Computed values

With r2SCAN meta-GGA, we obtain for barium lutetium tantalate (Ba2LuTaO6) (Fm-3m) (remark: has imaginary modes) a highest polar longitudinal frequency of 693 cm-1.
With r2SCAN and r2SCAN+rVV10, we obtain for Mo3Te4Se2 (P3m1) a highest polar longitudinal frequency of 337 cm-1.
Calculations on Cu2ZrF8 (I222) with r2SCAN and HSE06 yield a highest polar longitudinal frequency of 620 cm-1.
Calculations on Rb2AgI3 (Pnma) with r2SCAN and r2SCAN+rVV10 yield a highest polar longitudinal frequency of 121 cm-1.
Calculations on BaP3 (C2/m) with r2SCAN and r2SCAN+rVV10 yield a highest polar longitudinal frequency of 434 cm-1.
With r2SCAN+U and HSE06, we obtain for tetragonal bismuth cobaltate a highest polar longitudinal frequency of 772 cm-1.
With r2SCAN+rVV10 and PBEsol+U, we obtain for MgMnTe2 (P-4m2) a highest polar longitudinal frequency of 292 cm-1.
With r2SCAN+U and PBEsol+U, we obtain for Co3MnTe4 (P-43m) a highest polar longitudinal frequency of 223 cm-1.
Calculations on M-type erbium orthotantalate with r2SCAN meta-GGA yield a highest polar longitudinal frequency of 835 cm-1.
With r2SCAN meta-GGA, we obtain for matlockite-type SrClF (P4/nmm) a highest polar longitudinal frequency of 376 cm-1.
With r2SCAN meta-GGA, we obtain for AgAlSi3O8 (P-1) a highest polar longitudinal frequency of 1220 cm-1.
Calculations on Ag2MgSiSe4 (I-42m) with r2SCAN and r2SCAN+rVV10 yield a highest polar longitudinal frequency of 437 cm-1.
With r2SCAN+U and HSE06, we obtain for ramsdellite manganese(IV) oxide (Pnma) a highest polar longitudinal frequency of 823 cm-1.
With r2SCAN meta-GGA, we obtain for SrAl2TeO6 (C2/c) a highest polar longitudinal frequency of 893 cm-1.
Calculations on YWN3 (Ama2) with r2SCAN meta-GGA yield a highest polar longitudinal frequency of 1000 cm-1.
With r2SCAN+U+rVV10 and HSE06, we obtain for MnZrF6·5H2O (C2) a highest polar longitudinal frequency of 3682 cm-1.
With r2SCAN+U and HSE06, we obtain for NiTi2O5 (Cmcm) a highest polar longitudinal frequency of 889 cm-1.
Calculations on Bi10Mo3O24 (C2) with r2SCAN meta-GGA yield a highest polar longitudinal frequency of 906 cm-1.
Calculations on HoNbO4 (C2/c) with r2SCAN meta-GGA yield a highest polar longitudinal frequency of 845 cm-1.
Calculations on Sr4GeTe5 (I4) with r2SCAN and r2SCAN+rVV10 yield a highest polar longitudinal frequency of 176 cm-1.
Calculations on corkite (PbFe3(PO4)(SO4)(OH)6) with r2SCAN+U and HSE06 yield a highest polar longitudinal frequency of 3548 cm-1.
With r2SCAN+U and HSE06, we obtain for Sr2Ni(PO4)2 (P21/c) a highest polar longitudinal frequency of 1158 cm-1.
Calculations on nickel(II) stannate (NiSnO3) (R3c) with r2SCAN+U and HSE06 yield a highest polar longitudinal frequency of 700 cm-1.
Calculations on CaSb2F8 (C2/m) with r2SCAN and r2SCAN+rVV10 yield a highest polar longitudinal frequency of 602 cm-1.
Calculations on MnPt3O6 (Cmmm) with r2SCAN+U and PBEsol+U yield a highest polar longitudinal frequency of 714 cm-1.
With r2SCAN meta-GGA, we obtain for Ca3Al2P4 (Pnnm) a highest polar longitudinal frequency of 447 cm-1.
Calculations on α-manganese monoselenide (Fm-3m) with r2SCAN and HSE06 yield a highest polar longitudinal frequency of 232 cm-1.
Calculations on ordered CdTe0.875Se0.125 (F-43m) with r2SCAN and r2SCAN+rVV10 yield a highest polar longitudinal frequency of 174 cm-1.
With r2SCAN and r2SCAN+rVV10, we obtain for lanthanum diselenide (LaSe2) (P21/c) a highest polar longitudinal frequency of 204 cm-1.
With r2SCAN meta-GGA, we obtain for Ba3Ti2O7 (Fmm2) a highest polar longitudinal frequency of 657 cm-1.
With r2SCAN and r2SCAN+rVV10, we obtain for Pb2HgCrO6 (P-1) a highest polar longitudinal frequency of 943 cm-1.
Calculations on Sr2PdO4 (Pbam) with r2SCAN meta-GGA yield a highest polar longitudinal frequency of 594 cm-1.